Simulation summary

r²SCAN+rVV10 run on monoclinic (P21/c) HfO2 with Ca on 3.12% of the cation sites and compensating vacancies on 1.56% of the O sites, clamped to the polar phase's (111) plane at -1% biaxial strain, in its own lowest orientation, one quasi-random Hf31CaO63 cell (remark: the monoclinic phase is strongly distorted) finished: average dynamical charge of Ca, Born (transverse) = 2.56 e, average dynamical charge of Hf, Born (transverse) = 5.15 e, average dynamical charge of O, Born (transverse) = -2.57 e
HSE06-D3(BJ)//r²SCAN+rVV10 run on Si0.5Ge0.5(100)-(2×1), with one Cl on each dimer atom, etch step (*Ge)2(*SiCl)GeCl + HCl(g) → (*Ge)(*SiCl)GeCl2 + *GeH (HCl breaking the Ge-Ge back bond), at the Ge that starts bonded to Cl at 2.16, Ge at 2.44, Ge at 2.45 and Si at 2.47 Å, whose 2.45 Å bond breaks, 1.22 nm² cell (remark: its k-points omit Γ, so the gap may be too wide; one random arrangement of the alloy) finished: calculated initial thin-slab band gap including surface states = 1.89 eV, energy of the highest occupied state of the initial slab, referenced to vacuum = -6.60 eV, lowest unoccupied level of the slab relative to the vacuum level before reaction = -4.71 eV, calculated energy gap Eg of the thin slab with its surface states at the transition state = 1.50 eV, calculated band gap of the thin slab with adsorbed products, including surface states = 1.97 eV